Calculated properties

| Crystal | Space group | Theory | Remark | Result | lab value |
|---|---|---|---|---|---|
| cubic ScAl3(110)/tetragonal SnO2(100) stack | - | r2SCAN+rVV10 with HSE06 band edges | this method failed a lab check: a barrier's change between two metals on one substrate | n-SBH -0.469 eV; p-SBH 3.32 eV | - |
| tetragonal ZnGeAs2(110)/cubic CsCl(110) interface | - | r2SCAN+rVV10 with HSE06 band edges | - | valence band offset of ZnGeAs2 with respect to CsCl 1.72 eV; conduction band offset of ZnGeAs2 with respect to CsCl -3.84 eV | - |
| cubic PtAl(100)/cubic FeNi3(100) junction | - | r2SCAN+rVV10 | - | ideal work of separation (W_sep) 3.84 J/m2; shortest distance across the interface 2.35 Å; ΔΦ (PtAl relative to FeNi3) -0.164 eV | - |
| AlB2-type ZrB2 | - | r2SCAN | - | formation energy per atom -1.1 eV/atom | formation enthalpy -76.7 kcal/mol (reference value adopted for thermochemical estimates) |
| K2NiF4-type Ba2ZrS4(001)/hexagonal Li3P(0001) junction | - | r2SCAN+rVV10 | - | ideal work of separation (W_sep) 0.563 J/m2; shortest distance across the interface 2.45 Å; interface dipole Δ 0.157 eV | - |
| Ga2GeO5 | Pnnm | r2SCAN | - | calculated E_gap 3.3 eV | - |
| orthorhombic YF3(101)/rhombohedral KLuS2(0001) interface | - | r2SCAN+rVV10 with HSE06 band edges | - | valence band offset of YF3 with respect to KLuS2 -7.47 eV; conduction band offset of YF3 with respect to KLuS2 -0.439 eV | - |
| MgCu2-type YPt2(100)/cubic V3Sb(100) junction | - | r2SCAN+rVV10 | - | ideal work of separation (W_sep) 3.42 J/m2; shortest distance across the interface 2.44 Å; ΔΦ (YPt2 relative to V3Sb) 0.395 eV | - |
| P42/mnm Ti2N(110) on Fd-3m ZnAl2S4(111) | - | r2SCAN+rVV10 | - | shortest distance across the interface 2.38 Å; interface dipole Δ 0.000821 eV | - |
| TiC(100)/monolayer antimonene contact | - | r2SCAN+rVV10 | - | W_ad (unrelaxed) 0.574 J/m2; interlayer distance 2.81 Å; WF of the contact 4.63 eV; shift of the vacuum level caused by the 2D overlayer -0.329 eV | - |
| P4/nmm ZrSiS(001) on P-31m InSiTe3(0001) | - | r2SCAN+rVV10 with HSE06 band edges | this method failed a lab check: a barrier's change between two metals on one substrate | n-SBH 0.136 eV; p-SBH 0.737 eV | - |
| orthorhombic MgB4(001)/TiO2(101) [P42/mnm] interface, coincidence cell 3 | - | r2SCAN+rVV10 with HSE06 band edges | - | valence band offset of MgB4 with respect to TiO2 2.70 eV; conduction band offset of MgB4 with respect to TiO2 -0.00308 eV | - |
| Pnma LaBO3(011) on Pmc21 ScAlN2(100) [wurtzite (11-20)], fit 2 | - | r2SCAN+rVV10 | - | ideal work of separation (W_sep) 1.52 J/m2; shortest distance across the interface 2.10 Å; interface dipole Δ -1.11 eV | - |
| orthorhombic Sc2Te3(001)/half-Heusler NdPdBi(110) junction | - | r2SCAN+rVV10 | - | ideal work of separation (W_sep) 0.997 J/m2; shortest distance across the interface 2.73 Å; interface dipole Δ 0.883 eV | - |
| I-42d CdSiAs2(101) on Fm-3m GeTe(100) | - | r2SCAN+rVV10 with HSE06 band edges | - | valence band offset of CdSiAs2 with respect to GeTe -0.776 eV; conduction band offset of CdSiAs2 with respect to GeTe 0.397 eV | - |
| P4/mmm TaRu(101) on Fd-3m PrPt2(110) | - | r2SCAN+rVV10 | - | ideal work of separation (W_sep) 3.86 J/m2; shortest distance across the interface 2.47 Å; ΔΦ (TaRu relative to PrPt2) 0.999 eV | - |
| fcc Cu(110)/hexagonal ScTe(10-10) junction | - | r2SCAN+rVV10 | - | ideal work of separation (W_sep) 0.996 J/m2; shortest distance across the interface 2.50 Å; ΔΦ (Cu relative to ScTe) 0.944 eV | - |
| triclinic HfZrO4(001) [baddeleyite (001)]/M-GdNbO4(010) interface | - | r2SCAN+rVV10 with HSE06 band edges | 4f levels left out | valence band offset of HfZrO4 with respect to GdNbO4 0.427 eV; conduction band offset of HfZrO4 with respect to GdNbO4 0.608 eV | - |
| trigonal SrMg2Sb2(0001)/tetragonal Ag2BaGeS4(100) junction | - | r2SCAN+rVV10 | - | ideal work of separation (W_sep) 0.462 J/m2; shortest distance across the interface 2.55 Å; interface dipole Δ -0.228 eV | - |
| Nb3Ge on Si(110) | - | r2SCAN | - | interface energy E_int 0.374 J/m2 | - |
| PtSeTe on HfSe2 | - | r2SCAN+rVV10 with HSE06 band edges | unreliable, as it has next to no gap; this method failed a lab check: barrier for holes | valence band offset of HfSe2 with respect to PtSeTe -0.930 eV | - |
| PbFI/PtSe2 bilayer | - | r2SCAN+rVV10 with HSE06 band edges | this method failed a lab check: barrier for holes | valence band offset of PtSe2 with respect to PbFI 1.17 eV | - |
| P4/mmm MnGa(101) on Pnnm CaBr2(110) | - | r2SCAN+rVV10 | - | shortest distance across the interface 2.64 Å; interface dipole Δ -0.295 eV | - |
| B3 AlSb(111)B/α-Li2O(111) junction | - | r2SCAN+rVV10 | - | ideal work of separation (W_sep) 1.03 J/m2; shortest distance across the interface 1.74 Å; interface dipole Δ 1.86 eV | - |